Simulation summary

Within HSE06@PBE, MgSSeZn (P3m1) is found to have a calculated bandgap of 3.06 eV.